compound, space group, system, functional, margin from the conduction edge up to the lowest empty d level by G0W0 from HSE06 [eV]
Cu3MgFe2O8, C2/m, start: HSE06, spin-polarised G₀W₀@HSE06, 0.00